Computed values

[HSE06] AuBa2P [R-3m, rhombohedral], (11-20)-oriented surface, 13.9 Å film: theoretical band gap = 1.02 eV
[r²SCAN] GaCo2Ir [F-43m, cubic]: theoretical band gap = 0.00 eV
[LDA] AlPt2Mn [P4/mmm, tetragonal], (110)-oriented surface, 8.0 Å film (remark: not the ground state): theoretical band gap = 0.00 eV
[HSE06] BiCaBa2O6 [R-3, rhombohedral], (11-20)-oriented surface, 6.1 Å film: theoretical band gap = 0.00 eV
[HSE12s] Mo7Ta [R-3m, rhombohedral], (10-10)-oriented surface, 6.4 Å film: theoretical band gap = 0.00 eV
[PBEsol] UAu2 [P6/mmm], (10-10) surface, 8.3 Å film (remark: not the ground state): theoretical band gap = 0.00 eV
[HSE06] Zr6N6Te2S [P-31m, trigonal] (remark: doubtful): theoretical band gap = 0.24 eV
[HSE06] Sc5GeS5, slab model of the (100) surface, about 11 Å thick (on the ordered crystal's own axes), with In for the outermost Sc: theoretical band gap = 0.00 eV